First-principles data

HSE06 run on F-decorated O vacancy near the interface of amorphous ZrO2 on amorphous Al2O3, d_int = 0.1 Å (in a-Al2O3, from interface #1) (remark: one site in one model; includes a wider rearrangement of the stack; a lower structure may be missing; not checked against measurements) finished: binding energy (positive if bound) relative to a free F atom (charge +2 before and after) = 2.88 eV, binding energy (positive if bound) relative to a free F atom (Fermi level at the VBM of amorphous ZrO2) = 3.10 eV, binding energy (positive if bound) relative to a free F atom (Fermi level at mid-gap of amorphous ZrO2) = 4.85 eV
r2SCAN run on an N dangling bond (backed by two Si) with added F near the interface of Si3N4 on the polar faces of Al0.25Ga0.75N, 1.8 Å into the amorphous Si3N4 from interface 2, the N face, (000-1), of Al0.25Ga0.75N against Si3N4 (remark: one site in one model; the site was built around H, so may be tight; a lower structure may be missing; a nearby site is lower; a lower state of another sort isn't counted; not checked against measurements) finished: binding energy (positive if bound) relative to a free F atom (charge 0 before and after) = 2.28 eV, binding energy (positive if bound) relative to a free F atom (charge -1 before and after) = 0.03 eV
r2SCAN run on C on Si's site with added F near the interface of nitrided SiO2 on the polar faces of 4H-SiC, 5.8 Å into 4H-SiC from interface 1, Si face (0001) of 4H-SiC against nitrided SiO2 (remark: one site in one model; not checked against measurements) finished: binding energy (positive if bound) relative to a free F atom (charge +1 before and after) = 1.54 eV, binding energy (positive if bound) relative to a free F atom (charge 0 before and after) = -0.36 eV, binding energy (positive if bound) relative to a free F atom (charge -1 before and after) = 1.30 eV, binding energy (positive if bound) relative to a free F atom (Fermi level at the VBM of 4H-SiC) = 1.26 eV, binding energy (positive if bound) relative to a free F atom (Fermi level at mid-gap of 4H-SiC) = -0.04 eV, binding energy (positive if bound) relative to a free F atom (Fermi level at the CBM of 4H-SiC) = 0.95 eV
HSE06 run on an O vacancy with added F near the interface of monoclinic HfO2(001) on amorphous SiO2, 1.5 Å into the monoclinic HfO2 from interface 1 (remark: one site in one model; a lower state of another sort isn't counted; not checked against measurements) finished: binding energy (positive if bound) relative to a free F atom (Fermi level at the VBM of monoclinic HfO2) = 3.88 eV, binding energy (positive if bound) relative to a free F atom (Fermi level at mid-gap of monoclinic HfO2) = 6.72 eV